low-density a-InGaZnO₄ (ρ = 4.75 g/cm³), O atom (neighbours Ga at 1.81 Å (which has 4 O), Ga at 1.86 Å (4 O), In at 2.08 Å (5 O)), defect-free quenched configuration #4, spectral broadening 1 eV, measured ZnO peak used as the energy calibration standard; LAK with a full core hole on r2SCAN geometries (remark: not checked against measurements; a learned potential made the glass); absolute height of the 1st of 3 peaks in the oxygen K-edge absorption spectrum 1.19 Mb; O K-edge XAS peak cross-section (peak 2 of 3) 0.82 Mb; oxygen K-edge X-ray absorption cross section at peak 3 of 3 0.37 Mb